trigonal AlIn2N3 (space group No. 164) | LDA (remark: doubtful) | direction-averaged hole mass mh (harmonic mean): 0.690 m_0
tetragonal HfO5W (space group No. 107) | PBEsol | D_calc: 5.469 g/cm³ | avg. NN distance rNN: 1.863 Å | cell parameter a: 5.275 Å | c: 9.653 Å | mean Hf-site bond distance (CN = 5): 2.007 Å